DFT results

crystal, system, functional, remark, sum of the two in-plane components of the infrared intensity per cell [km/mol]
a-SiO2 surface at a coverage of 4.1 OH/nm², "band of the Si-O stretch of O bonded to Hf and Si (mixed with the symmetric Hf-O stretch of O bonded to Hf and Si; the higher in wavenumber of 2 such; one mode per cell) at the reacting site after the step O-H* + O-HfCl3* → (O)2HfCl2* + HCl (earlier: HfCl4 binds at O-H and loses Cl as HCl), 1.5 nm² cell", PBEsol, "not checked against measurements; one small patch, and a learned potential made the glass; the product may have lower forms; rough, from few k-points", 200